Formula; Symmetry; Method; m_e* [m0]
Cl6 Li1 Na1 Sn2; R3; DFT-PBEsol; 1.17
RbCaLuF6; P-6; DFT-r2SCAN; 0.56
Al2 As5 In4 P1; P3m1; DFT-HSE06; 0.08
RbGeBiI6; P312; DFT-HSE06; 0.56